Task: estimate the r²SCAN result for a Zn atom (bonded to 5 O; to 4 O without the defect; 2.41 Å from the defect) at interstitial H (charge -1; as a hydroxyl; nearest metals Zn at 2.4 Å, Zn at 2.5 Å, Zn at 2.6 Å, Zn at 2.6 Å and Zn at 2.8 Å) in amorphous Ga-Zn oxide (Ga:Zn = 1:5) (remark: not checked against measurements; a learned potential made the glass; it may ionize in a larger cell; metals trap two of the electrons, and in HSE06 such forms are almost never as stable as charge +1; includes a lasting rearrangement of the glass; without the cell's charged background, about 0.2 eV higher per unit of positive charge; with the core hole its sign may differ).
Answer: initial-state Zn 1s binding-energy shift (relative to its element's mean in the defect-free film) -0.10 eV and initial-state Zn 1s binding-energy shift (relative to the same atom without the defect) 0.06 eV

Q: What does RPBE//rev-vdW-DF2 give for the step CH3CH2OH* → CH2CH2OH* + H* on p-cymene-precovered Ru(0001) (0.6 p-cymene/nm²) (1.59 nm² cell, cymene: p-cymene)?
A: The activation barrier from the adsorbed reactant is 0.89 eV and the reverse activation barrier from the separately adsorbed products is 0.68 eV.

Q: What does PBEsol with a finer k-mesh on r2SCAN+rVV10 geometries give for a short-circuited Pt(111)/Hf0.5Zr0.5O2(111)/Pt(111) capacitor with the film in the ferroelectric Pca2_1 phase (6 cation planes thick, ordered alloy, fcc Pt strained to fit the film, abrupt single-domain model, polarization counted from cubic fluorite, with La in place of all the outermost cations and 1/2 O removed for each outermost cation at its top interface, polarized away from the top interface) (remark: the same calculation in HSE06 missed its lab check)?
A: The electron barrier (interface that the polarization points away from) is 3.02 eV, the electron barrier (interface that the polarization points toward) is 2.05 eV, the hole barrier (interface that the polarization points away from) is 0.90 eV and the hole barrier (interface that the polarization points toward) is 1.87 eV.

Q: What does optB88-vdW//rev-vdW-DF2 give for the reaction Co(EtCp)2* → Co(cyclo[C(CHCH3)CHCHCHCH])(EtCp)* + H* on Si-terminated CoSi2(111) precovered with 4.7 I per nm² (slab area 1.49 × 10⁻¹⁴ cm² per cell) (remark: the same calculation in rev-vdW-DF2 missed its lab check on clean surfaces' barriers)?
A: The energy of the transition state relative to the gas-phase reactant is -0.65 eV and the energy of the transition state less that on the clean surface, both relative to the gas is -0.08 eV.

Q: What does RPBE on r2SCAN geometries give for substitutional Pt on the W site in amorphous W39Si23N38 (sample mean, one value per site) (remark: not checked against measurements; a learned potential made the glass; sites were chosen for an easy hop of the host's atom)?
A: The barrier to hop into a neighbouring W vacancy is 1.16 eV.

Task: estimate the HSE06 on r2SCAN geometries result for an O atom (bonded to 3 Ga at 1.86 to 1.88 Å) (the lower in coupling of 2 such) in amorphous In-Ga-Zn-O (In:Ga:Zn = 1:4:1) (quenched structure 4, no defects) (remark: such values missed their lab check; a learned potential made the glass).
Answer: quadrupole coupling C_Q of ¹⁷O 5.06 MHz

Task: estimate the r2SCAN-D4/SMD//B3LYP-D4 result for the Si-O bond-breaking step in wet etching of low-k OSG (modeled by the Si(CH3)2(OH)-OSiH3 cluster) by H3PO4 plus H3O⁺ in water (with 3 extra waters treated explicitly, 1 mol L⁻¹ preassembled etchant, direct pathway involving no adduct) (remark: this method missed its lab check).
Answer: Gibbs energy barrier at 25 °C (largest rise from the reactants or any minimum reached first) 85.5 kJ/mol and log10 of the Eyring rate per bond in s⁻¹ (25 °C, 1 mol/L of preassociated etchant) -2.2

Task: estimate the rev-vdW-DF2 result for an ordered monolayer of the amine C8H19N (R-NH2 → RNH2*, R = octyl) on unpassivated θ-TaN(0001), Ta-terminated (1-molecule cell, 4.48 molecules/nm²) (remark: this kind of calculation missed its lab check).
Answer: monolayer thickness (from the uncoated surface's top atom to the molecules', not counting H) 10.8 Å

Task: estimate the ωB97M-V/SMD//B3LYP-D4 result for NH3-assisted hydrolysis of the Si–Ge bond in the SiGe cluster model Si(OH)3-GeH3 in aqueous solution (extra explicit waters: 3, etchant: 1 M, mechanism: associative, path: alternative to the lowest found) (remark: this method missed its lab check; ωB97M-V's barriers for Ge and SiGe are far above those from measured etch rates).
Answer: Gibbs energy barrier at 25 °C (largest rise from the reactants or any minimum reached first) 59.9 kJ/mol

Q: What does LAK ΔSCF on r2SCAN geometries give for a metal with a share of the trapped electrons at interstitial H (charge -1; with two electrons trapped on metals) in a-InGaZnO4 (cooling rate 3 K/ps) (remark: not checked against measurements; a learned potential made the glass; without the cell's charged background, about 0.2 eV higher per unit of positive charge; most sites may ionize in a larger cell; some sites aren't minima in HSE06; most sites include a lasting rearrangement of the glass; most sites are probably less stable than at charge +1)?
A: The core-level In 3d binding-energy shift (relative to its element's mean in the defect-free film, mean over 33 sites where that is In) is -0.50 eV, the core-level In 3d binding-energy shift (relative to its element's mean in the defect-free film, lowest of 33 sites where that is In) is -1.26 eV, the core-level In 3d binding-energy shift (relative to its element's mean in the defect-free film, highest of 33 sites where that is In) is -0.02 eV, the core-level In 3d binding-energy shift (relative to its element's mean in the defect-free film, mean over the 8 sites where it's bonded to 3 O) is -0.56 eV, the core-level In 3d binding-energy shift (relative to its element's mean in the defect-free film, mean over the 18 sites where it's bonded to 4 O) is -0.43 eV and the core-level In 3d binding-energy shift (relative to its element's mean in the defect-free film, mean over the 7 sites where it's bonded to 5 O) is -0.61 eV.

Task: estimate the PBEsol on r2SCAN geometries result for one impact of a neutral 5 eV H atom on Si(100)-(2×1):H with one H per dimer Si atom (θ_i = 0°, b = 1.92 Å from Si at −1.2 Å and 0.14 Å from Si at −2.5 Å relative to the top, T_slab = 0 K, at max force on the projectile) (remark: not checked against measurements; one trajectory, not a mean).
Answer: potential energy (relative to the slab at rest and the projectile far away) 4.41 eV

Q: What does HSE06 give for the Ga_Si substitutional defect near the Si3N4/GaN interface, polar-face model (2.8 Å into the amorphous Si3N4 from interface 2, the N face, (000-1), of GaN against Si3N4, at a site bonded to 4 N) (remark: one site in one model)?
A: The net spin moment (charge state 0) is 1 μB, the length of the Ga atom's shortest bond, to N (charge state 0) is 1.856 Å, the intrinsic atomic orbital (IAO) charge of the Ga atom (charge state 0) is 0.86 e and the largest Hirshfeld spin of one atom, on N (charge state 0) is 0.55 μB.

Task: estimate the r²SCAN result for interstitially incorporated Rh in amorphous TiO2 (charge state +2, ground-state site in each structural model, averaged over models) (remark: a learned potential made the glass).
Answer: Bader charge of Rh 1.13 e and net spin moment 1 μB

Task: estimate the DD-PBE0 on HSE06 geometries result for a complex of Sc replacing Si and vanadium replacing Si in 4H-silicon carbide (4H polytype, charge -1, spin 1/2, on the quasi-cubic site of Si and the quasi-cubic site of Si, about C1 symmetry, nucleus: V with 4 C at 1.88 to 2.00 Å, part of the defect and with the most spin).
Answer: net spin on the atom (in its Voronoi cell) 0.985 electrons

Q: What does HISS give for an O vacancy near the interface of HfO2 on GaN(0001) (3.3 Å into the amorphous HfO2 from interface 1, the Ga face, (0001), of GaN against HfO2, at a site bonded to 4 Hf) (remark: one site in one model; shallow levels aren't counted; the defect moves or rebonds away from this site; a lower structure may be missing)?
A: The stable charge across the gap of GaN is 2 e.

Q: What does RPBE give for the Σ9 (221)[1-10] symmetric tilt grain boundary in fcc Cu (pulled along its normal at 0 K with the lateral lattice held, 40-site bicrystal 2.5 Å across at its narrowest with boundaries 12 Å apart) (remark: not checked against measurements; the boundary gave way in part first, so it may depend much on the loading steps)?
A: The change in the ideal tensile strength from the perfect crystal's (that being pulled the same way in its smallest cell) is -34.7 %.

Task: estimate the LAK on r2SCAN geometries result for an O atom (bonded to 2 In and 1 Ga; 2.65 Å from the defect) at an O vacancy holding one H (charge -1; as H on metal; the missing O was bonded to 1 In and 3 Ga; nearest metals Ga at 1.4 Å, Ga at 2.0 Å, Ga at 2.3 Å, In at 3.1 Å and Ga at 3.3 Å) in non-crystalline In-Ga oxide of metal composition In:Ga = 1:2 (remark: such values missed their lab check; a learned potential made the glass; metals trap two of the electrons, and in HSE06 such forms are almost never as stable as charge +1).
Answer: quadrupole coupling C_Q of ¹⁷O -3.79 MHz

Q: What does ωB97M-V/C-PCM//B3LYP-D4 give for H3PO4-assisted hydrolysis of the Si–H bond of the silicon cluster model SiH2(SiH3)-H in aqueous solution (direct mechanism with no adduct intermediate, 3 additional explicit waters, etchant concentration 1 mol/L) (remark: this method missed its lab check)?
A: The Gibbs energy barrier at 25 °C (largest rise from the reactants or any minimum reached first) is 146.8 kJ/mol and the log10 of the Eyring rate per bond in s⁻¹ (25 °C, 1 mol/L of etchant) is -12.9.

Task: estimate the DD-RSH-CAM result for interstitial N in GaAlSb2 [P-4m2] (an ordered alloy) (remark: a lower state may be missing; this method missed its lab check).
Answer: lowest stable charge -1 e

Task: estimate the HISS + one-dimensional multiphonon theory with HSE06 coupling result for a complex of C replacing O and Sn replacing Hf in monoclinic hafnia [P21/c, #14] (3-fold Hf-coordinated O site, mean distance 2.08 Å, total magnetic moment 0 μB for q = +2 and 1 μB for q = +1, metastable configuration for q = +2) (remark: a lower electronic state was found; one charge is never the lowest (negative U); other routes probably dominate; such values missed their lab check badly, and real capture can be far faster).
Answer: direct multiphonon capture cross-section at 300 K (electron capture at charge +2) 7e-24 cm²

Q: What does G0W0@ωB97X-D3(BJ)//ωB97X-D3(BJ) give for gaseous BMe2(NEt2) (name: (diethylamino)dimethylborane) (remark: not checked against measurements)?
A: The binding energy of occupied level 15 (counted from the highest, with levels of like energy grouped) is 20.8 eV, the binding energy of occupied level 16 (counted from the highest, with levels of like energy grouped) is 21.7 eV, the binding energy of occupied level 17 (counted from the highest, with levels of like energy grouped) is 22.4 eV, the binding energy of occupied level 18 (counted from the highest, with levels of like energy grouped) is 23.3 eV, the binding energy of occupied level 19 (counted from the highest, with levels of like energy grouped) is 24.4 eV and the binding energy of occupied level 20 (counted from the highest, with levels of like energy grouped) is 28.0 eV.

Task: estimate the r2SCAN ΔSCF on r2SCAN+rVV10 geometries result for a Hf atom (in C6H18HfN3; bonded to 3 N, and to 2 N of the surface) of the adsorbed product of the step N-H* + Hf(NMe2)4 → N-Hf(NMe2)3* + HNMe2 on (10-10)-oriented GaN whose outermost Ga atoms each carry one NH2 and whose outermost N atoms each carry one H (adsorbate coverage of 1.01 per nm²) (remark: not checked against measurements; the product may have lower forms; less sure for a transition metal in a compound).
Answer: core-level Hf 4f7/2 binding-energy shift (relative to Hf bonded to 4 N in gaseous Hf(NMe2)4) -1.15 eV, initial-state part of the Hf 4f7/2 shift (relative to Hf bonded to 4 N in gaseous Hf(NMe2)4) -0.19 eV and final-state (screening) part of the Hf 4f7/2 shift (relative to Hf bonded to 4 N in gaseous Hf(NMe2)4) -0.96 eV

Task: estimate the LAK with a full core hole on r2SCAN geometries result for an O atom (of a hydroxyl; neighbours Ga at 1.93 Å (which has 4 O), Ga at 2.17 Å (5 O); H at 0.971 Å; 0.97 Å from the defect) at interstitial H (charge +1; as a hydroxyl; nearest metals Ga at 2.4 Å, Ga at 2.7 Å, Ga at 2.7 Å, Ga at 3.4 Å and In at 3.5 Å) in amorphous In-Ga-Zn-O (In:Ga:Zn = 2:3:1) (remark: such values missed their lab check; a learned potential made the glass).
Answer: shift of the onset of the O K-edge absorption (relative to the same atom without the defect) 1.40 eV and shift of the centroid of the O K-edge absorption (relative to the same atom without the defect) 0.66 eV

Task: estimate the rev-vdW-DF2 result for MeCp-precovered Rh(111) (1.9 ligands/nm²) with adsorbed N2O (slab area 1.57 × 10⁻¹⁴ cm² per cell).
Answer: shortest bond from adsorbate N to surface Rh 2.00 Å, shortest bond from adsorbate O to surface Rh 2.06 Å, N-N bond length within the adsorbate 1.21 Å and N-O bond length within the adsorbate 1.35 Å